DFT results

r2SCAN predicts that hexagonal WC (P-6m2) has a total magnetic moment per atom of 0.00 Bohr magnetons per atom.

PBEsol gives orthorhombic CaNb2O4 (Pbcm) a total magnetic moment per atom of 0.00 Bohr magnetons per atom.

r2SCAN gives orthorhombic Hf(CN2)2 (Pbcn) a total magnetic moment per atom of 0.00 Bohr magnetons per atom.

r2SCAN predicts that monoclinic Zn20O19 (Pm) has a total magnetic moment per atom of 0.00 Bohr magnetons per atom.

r2SCAN predicts that high tridymite (SiO2) has a total magnetic moment per atom of 0.00 Bohr magnetons per atom.

r2SCAN predicts that L21 Co2FeAl has a total magnetic moment per atom of 1.25 Bohr magnetons per atom. As measured, it has a saturation moment per atom of 1.32 μB (L2_1, 4 K).

r2SCAN gives monoclinic HfTa3N6 (P21/m) a total magnetic moment per atom of 0.00 Bohr magnetons per atom.

r2SCAN gives Ta3MoNi2B4 (Cm) a total magnetic moment per atom of 0.00 Bohr magnetons per atom.

r2SCAN predicts that rhombohedral TiVC2 (R-3m) has a total magnetic moment per atom of 0.00 Bohr magnetons per atom.

r2SCAN gives Zr9O10 (Cm) a total magnetic moment per atom of 0.00 Bohr magnetons per atom.

r2SCAN gives tetragonal Hf6NiAlSb (I4cm) a total magnetic moment per atom of 0.00 Bohr magnetons per atom.

r2SCAN predicts that tetragonal Ti2Be (I4/mcm) has a total magnetic moment per atom of 0.00 Bohr magnetons per atom.